Simulation summary

Compound & Space group & Theory & Result \\
\hline
Sr2AlSbO6 & Fm-3m & DD-RSH-CAM with spin-orbit coupling & calculated bandgap energy 5.72 eV \\
Mg(0001) (P6₃/mmc) with a WB₂(0001) (P6₃/mmc) overlayer, lattice match 3 & - & r²SCAN+rVV10 & ideal work of separation (W_sep) 3.42 J/m2; closest atomic contact across the interface 2.95 Å; work function of WB₂ minus that of Mg 0.990 eV \\
Bi₄Ge₃O₁₂(100) (I4̄3d)/XeIF₇(001) (I4/m) heterojunction & - & r²SCAN+rVV10 with HSE06 band edges & ΔEv (Bi₄Ge₃O₁₂ relative to XeIF₇) 2.46 eV; ΔEc (Bi₄Ge₃O₁₂ relative to XeIF₇) 2.35 eV \\
Cmcm Nb2B3(010) on P21/c La2SiO5(100) & - & r²SCAN+rVV10 & closest atomic contact across the interface 2.17 Å; interface dipole potential step ΔV 2.69 eV \\